Calculated properties

Formula & Symmetry & System & Method & Electronic DOS in a window of about ±0.4 eV centered on the Fermi energy [states/eV per atom] \\
\hline
Y2AuZn & P4/mmm, tetragonal & neutral Au-on-Zn antisite defect, periodic cell with 32 atoms & HSE06 & 0.491 \\